Calculated properties

[revTPSS] Sr3HfSnO7 (I4mm) (remark: doubtful: it includes the strain energy of another functional's geometry): enthalpy of formation = -2.9 eV per atom
[MACE-MPA-0 (machine-learned potential)] Cu6Ga (R-3m): enthalpy of formation = 0.0 eV per atom
[r²SCAN] potassium hexafluorostannate (Fm-3m): enthalpy of formation = -2.9 eV per atom
[PET-OMat-S (machine-learned potential)] MnPtS2 (R-3m): enthalpy of formation = -0.4 eV per atom
[rev-vdW-DF2] VWS3Se (R3m): enthalpy of formation = -0.9 eV per atom
[r2SCAN+D4] ordered AgZnAl0.5Ga0.5Te3 (P1): enthalpy of formation = -0.4 eV per atom
[r²SCAN] GeSi4C (P3m1) (remark: doubtful: it includes the strain energy of another functional's geometry): enthalpy of formation = 0.4 eV per atom
[r2SCAN+D3(BJ)] ordered Mg0.5Zn1.5BeTe3 (P3m1) (remark: doubtful: it includes the strain energy of another functional's geometry): enthalpy of formation = -0.5 eV per atom